First-principles data

Formula & Space group & Functional & Result \\
\hline
LaIrPdSn2 & P4/nmm & r²SCAN & ε_2 at 3 eV excluding the intraband (Drude) term 8.3; ε_2 at 5 eV excluding the intraband (Drude) term 7.4 \\
BaRh₂In₂ & P4/nmm & r²SCAN & ε_2 at 3 eV excluding the intraband (Drude) term 7.6; ε_2 at 5 eV excluding the intraband (Drude) term 3.0 \\
Sc₄Co₂NiIr & R3̄m & r²SCAN & ε_2 at 3 eV excluding the intraband (Drude) term 14; ε_2 at 5 eV excluding the intraband (Drude) term 12 \\
Y₃RuB₇ & Cmcm & r²SCAN & ε_2 at 3 eV excluding the intraband (Drude) term 13; ε_2 at 5 eV excluding the intraband (Drude) term 8.8 \\
Mg3Ni4In & P4/mmm & r²SCAN & ε_2 at 3 eV excluding the intraband (Drude) term 10; ε_2 at 5 eV excluding the intraband (Drude) term 5.1 \\
Hf₂Pd₃CuAl₂ & P3m1 & r²SCAN & ε_2 at 3 eV excluding the intraband (Drude) term 15; ε_2 at 5 eV excluding the intraband (Drude) term 7.3 \\
MgAg₃Au₄ & I4/mmm & r²SCAN & ε_2 at 3 eV excluding the intraband (Drude) term 5.3; ε_2 at 5 eV excluding the intraband (Drude) term 4.5 \\
Pt2Ge3 & P21/m & r²SCAN & ε_2 at 3 eV excluding the intraband (Drude) term 15; ε_2 at 5 eV excluding the intraband (Drude) term 9.2 \\
Hf₆AuSb₂ & P6̄2m & r²SCAN & ε_2 at 0.5 eV excluding the intraband (Drude) term 34; ε_2 at 0.75 eV excluding the intraband (Drude) term 30; ε_2 at 1 eV excluding the intraband (Drude) term 27; ε_2 at 1.25 eV excluding the intraband (Drude) term 28; ε_2 at 1.5 eV excluding the intraband (Drude) term 29; ε_2 at 2 eV excluding the intraband (Drude) term 20 \\
Zr₆Ru₇Ga₁₆ & Fm3̄m & r²SCAN & ε_2 at 0.5 eV excluding the intraband (Drude) term 110; ε_2 at 0.75 eV excluding the intraband (Drude) term 78; ε_2 at 1 eV excluding the intraband (Drude) term 43; ε_2 at 1.25 eV excluding the intraband (Drude) term 35; ε_2 at 1.5 eV excluding the intraband (Drude) term 25; ε_2 at 2 eV excluding the intraband (Drude) term 19 \\
Nb₁₂Sn₃Sb & Pmmm & r²SCAN & ε_2 at 0.5 eV excluding the intraband (Drude) term 78; ε_2 at 0.75 eV excluding the intraband (Drude) term 49; ε_2 at 1 eV excluding the intraband (Drude) term 36; ε_2 at 1.25 eV excluding the intraband (Drude) term 39; ε_2 at 1.5 eV excluding the intraband (Drude) term 37; ε_2 at 2 eV excluding the intraband (Drude) term 26 \\
Y₄CuC₂S & P6̄m2 & r²SCAN & ε_2 at 0.5 eV excluding the intraband (Drude) term 4.7; ε_2 at 0.75 eV excluding the intraband (Drude) term 6.0; ε_2 at 1 eV excluding the intraband (Drude) term 3.4; ε_2 at 1.25 eV excluding the intraband (Drude) term 9.9; ε_2 at 1.5 eV excluding the intraband (Drude) term 7.5; ε_2 at 2 eV excluding the intraband (Drude) term 14 \\
La₄PtS₇ & C2/m & r²SCAN & ε_2 at 0.5 eV excluding the intraband (Drude) term 0.31; ε_2 at 0.75 eV excluding the intraband (Drude) term 0.46; ε_2 at 1 eV excluding the intraband (Drude) term 1.2; ε_2 at 1.25 eV excluding the intraband (Drude) term 0.94; ε_2 at 1.5 eV excluding the intraband (Drude) term 1.1; ε_2 at 2 eV excluding the intraband (Drude) term 0.97 \\
TiCuSiAs & P4/nmm & r²SCAN & ε_2 at 3 eV excluding the intraband (Drude) term 17; ε_2 at 5 eV excluding the intraband (Drude) term 13 \\
MgZn₄Ga₄ & I4/mmm & r²SCAN & ε_2 at 3 eV excluding the intraband (Drude) term 8.4; ε_2 at 5 eV excluding the intraband (Drude) term 1.4 \\
Hf₂Zr₃Zn & P4/mmm & r²SCAN & ε_2 at 0.5 eV excluding the intraband (Drude) term 63; ε_2 at 0.75 eV excluding the intraband (Drude) term 41; ε_2 at 1 eV excluding the intraband (Drude) term 34; ε_2 at 1.25 eV excluding the intraband (Drude) term 31; ε_2 at 1.5 eV excluding the intraband (Drude) term 25; ε_2 at 2 eV excluding the intraband (Drude) term 20 \\